Computed values

The etch step (*O)3Si(OH) + H2O(g) → (*O)2Si(OH)2 + *OH (H2O breaking the Si-O back bond, with a neighbouring group of the surface as the proton's relay) on (101) surface of α-cristobalite SiO2 with a single-silanol density of 4.9 nm⁻² (computational cell spanning 1.63 nm² in the surface plane) was studied in r2SCAN+rVV10 (remark: charges from the smooth valence density), where its total Bader charge of the atoms that came from the gas (at the transition state) equals -0.05 e and its total Bader charge of the atoms that came from the gas (with the products adsorbed) equals -0.11 e.
A C atom (in C12H27HfO3; bonded to O and 3 C; one of 3 alike) of the adsorbed product of the step O-H* + Hf(OtBu)4 → O-Hf(OtBu)3* + tBuOH on hydroxylated m-HfO2(-111) with terminal and bridging OH coverages of 2.3 and 2.3 nm⁻² (surface concentration Γ = 0.76 nm⁻²) was studied in r2SCAN on r2SCAN+rVV10 geometries (remark: the product may have lower forms), where its Bader charge of C (ground state) equals 0.52 e, its Bader charge of C (with the core hole, counting its charge) equals -0.57 e, its adsorbate's gain of Bader electrons with the core hole (which overstates the charge transfer) equals 0.15 and its range of the initial-state C 1s shifts over the like atoms (highest less lowest) equals 0.19 eV.
Within PBEsol ΔSCF on r2SCAN+rVV10 geometries, a C atom (in C3H9Si; bonded to 3 H and Si, and to La of the surface) of the adsorbed product of the step SiMe3(NMe2) → SiMe3* + NMe2* on clean hexagonal La2O3(0001) (surface concentration Γ = 0.83 nm⁻²) (remark: its lab check passed, but had no case like this; the product may have lower forms; a little less sure, as it converged slowly) is found to have a core-level C 1s binding energy (from the vacuum level of the adsorbate-free surface, calibrated to one measured line) of 288.87 eV.
Within r2SCAN with half a core hole, an O atom (neighbours Ga at 1.77 Å (which has 4 O), Zn at 2.03 Å (4 O), In at 2.14 Å (5 O)) in low-density amorphous InGaZnO4 (4.75 g/cm³) (undefected host, quenched structure no. 3, broadening width 1 eV, energies corrected to reproduce the experimental peak in ZnO) (remark: not checked against measurements; a learned potential made the glass) is found to have a peak cross-section of the O K-edge absorption (1st of 2 peaks) of 1.24 Mb and a peak cross-section of the O K-edge absorption (2nd of 2 peaks) of 0.54 Mb.
B in an interstitial position in cubic Sc2O3 in Ia-3, cubic was studied in r2SCAN with HSE06 band edges (remark: a lower state may be missing; the host's gap may be too narrow), where its transition level above valence band (+3/+1) equals 4.04 eV and its transition level below conduction band (+3/+1) equals 1.65 eV.
Within HISS, an O vacancy with added NH near the interface of amorphous Al2O3 on amorphous In3GaZn2O8 (0.4 Å into the amorphous In3GaZn2O8 from interface 1) (remark: one site in one model; a lower structure may be missing; includes a wider rearrangement of the stack; not checked against measurements) is found to have a passivation reaction energy (negative if exothermic) exchanging atoms with N2 molecules and H2 molecules (Fermi level at mid-gap of amorphous In3GaZn2O8) of 0.87 eV and a passivation reaction energy (negative if exothermic) from NH3, releasing H2 (Fermi level at mid-gap of amorphous In3GaZn2O8) of 2.10 eV.
The reaction Al(CH3)3(g) → Al(CH3)2* + CH3* (dissociative adsorption) at two neighbouring atoms of a step's edge (bare Si and bare Si) on 4H-SiC(000-1) with single-bilayer steps and hydrogen passivation everywhere but the reaction site (cell cross-section 2.62 nm² parallel to the surface) was studied in r2SCAN+rVV10 (remark: a structure isn't fully relaxed; its electronic state is in doubt), where its zero-point correction to the adsorption energy before reaction equals 0.00 eV and its zero-point correction to the reaction energy (from the separated reactants to the product) equals 0.07 eV.
The reaction Hf(NMe2)4 → C8H23HfN4* + H* (by C-H scission; Hf(NMe2)4 = tetrakis(dimethylamido)hafnium) at a full inhibitor layer of butylphosphonic acid (bound by BuPO3H2 → PC4H10O3* + ½ H2; 5.9 per nm²), less one molecule per cell, on clean molybdenum (110) surface (10 Pa gas pressure, 1.54 nm² cell) was studied in transition-state theory on optB88-vdW//r2SCAN+rVV10 (remark: not checked against measurements; a structure isn't fully relaxed; from a constrained structure, not a true saddle; the inhibitors move aside, over an unknown barrier; the reference layer relaxed to a lower form; with estimated vibrations), where its log10 of the rate constant of the reaction from the adsorbed state in s⁻¹ (250 °C) equals -60.9.